Computed values

Calculations on GaIBr in C2/m with HSE06+D3(BJ) yield a bulk modulus of 12 GPa.

Calculations on NiAl3 in Pmmm with DFT-PBEsol yield a bulk modulus of 117 GPa.

With DFT-PBEsol, we obtain for ScRh2NiB in P4/mmm, no. 123 a bulk modulus of 207 GPa.

Calculations on MgPb4Se5 in Immm, no. 71 with DFT-PBEsol yield a bulk modulus of 55 GPa.

Calculations on GaAl3AsP2Sb in Cm, no. 8 with GFN1-xTB (tight binding) yield a bulk modulus of 68 GPa.

Calculations on YCuPdIn in F-43m, no. 216 with PET-OMat-S (machine-learned potential) yield a bulk modulus of 91 GPa.

Calculations on TiVTa6 in P4/mmm, no. 123 with DFT-PBEsol yield a bulk modulus of 191 GPa.

With DFT-PBEsol, we obtain for Ru2IrAg in Pmmm, no. 47 a bulk modulus of 245 GPa.

With SevenNet-0 (machine-learned potential), we obtain for HfTi5Mo2Ga4 in C2/m a bulk modulus of 138 GPa.

Calculations on Fe2AlGa3 in C2, no. 5 with SevenNet-0 (machine-learned potential) (remark: doubtful: it relaxed to a cell whose proportions differ from the given one's by over 8%) yield a bulk modulus of 120 GPa.

With SevenNet-0 (machine-learned potential), we obtain for Fe4Ir in I4/m, no. 87 a bulk modulus of 167 GPa.

With PET-MAD-S 1.6 (machine-learned potential), we obtain for SrGe3Si in I4mm, no. 107 a bulk modulus of 58 GPa.

With SevenNet-l3i5 (machine-learned potential), we obtain for W3Nb in Ama2, no. 40 a bulk modulus of 273 GPa.

With PET-MAD-S 1.6 (machine-learned potential), we obtain for HfZr3Nb2N6 in P-6m2, no. 187 a bulk modulus of 242 GPa.

With PET-OMat-S (machine-learned potential), we obtain for BaPdSiGe2 in I4mm a bulk modulus of 67 GPa.

With DFT-PBEsol, we obtain for Ni3PtAu4 in R-3m, no. 166 a bulk modulus of 201 GPa.